Calculated properties

With r2SCAN on HSE06 geometries, we obtain for Ni on Al's site in α-Al2O3 [R-3c] (charge 0, spin 1/2, about C1 symmetry, nucleus: Ni with 6 O at 1.87 to 2.01 Å, part of the defect and with the most spin) (remark: not checked against measurements) a ⁶¹Ni quadrupole coupling constant of 51.7 MHz.
With DD-PBE0 on HSE06 geometries, we obtain for a Ni dopant on a Mg site in B1 magnesia (charge 0, spin 1, about Oh symmetry, nucleus: Ni with 6 O at 2.11 Å, part of the defect and with the most spin) (remark: not checked against measurements) a ⁶¹Ni quadrupole coupling constant of 0.00 MHz.